Computed values

MgZnSi2O6 in C2/c, substitutional In impurity at the Zn site, 1-in-4 replacement by r²SCAN+D3(BJ) => computed max. energy gap near EF 3.319 eV, computed ε(lowest unoccupied) − ε(highest occupied) 0.270 eV
In2GaAl3Sb6 in Pmm2, neutral Sb-on-Al antisite (site 1 of 2), 48-atom cell by DD-RSH-CAM => computed max. energy gap near EF 0.596 eV, computed ε(lowest unoccupied) − ε(highest occupied) 0.596 eV
Mg2AlBiO6 in R3, neutral Mg monovacancy (site 2 of 2), supercell of 40 atoms by hybrid DFT (HSE06) => computed max. energy gap near EF 1.511 eV, computed ε(lowest unoccupied) − ε(highest occupied) 0.185 eV, total spin moment per cell 2 μB, largest on-site spin moment 0.429 μB
barium azide (BaN6) in P21/m, substitutional Ge impurity at the N site (site 5 of 6), 1-in-48 replacement by r²SCAN+rVV10 (remark: doubtful: this method may have relaxed the cell to another structure than the given one) => computed max. energy gap near EF 2.688 eV, computed ε(lowest unoccupied) − ε(highest occupied) 0.897 eV